crystal  space group  system  functional  remark  result  experiment
Na2HgSiS4  I-42m  -4.5% uniaxial strain along [110]  HISS  without LO-TO splitting  highest optical phonon frequency at Γ 572 1/cm  -
intermetallic Hf2NbAu  P4/mmm  -  PET-MAD-S 1.6 (machine-learned potential)  -  ΔEf -0.30 eV/atom  -
romarchite (SnO)  -  -  HSEsol  -  calculated band gap 0.32 eV  band gap 0.7 eV
intermetallic IrRh  I4_1/amd  -  r²SCAN  -  resistivity–mean free path product in the basal plane 4.019 10⁻¹⁶ Ω m²; ρ × λ parallel to the c axis 4.809 10⁻¹⁶ Ω m²  -
intermetallic Sr2Sc  R-3m  -  GGA-PBEsol  without LO-TO splitting  highest optical phonon frequency at Γ 156 1/cm  -
intermetallic Y3AgZn2  P4/mmm  -  r²SCAN  -  ρ × λ parallel to the c axis 16.52 10⁻¹⁶ Ω m²  -
strontium lead fluoride SrPbF6  Fm-3m  -  r2SCAN+SOC  doubtful  reciprocal of the direction-averaged inverse hole effective mass 5.990 m_e  -
GaAl3N2Sb2  P3m1  -  optB88-vdW  -  ΔEf -0.40 eV/atom  -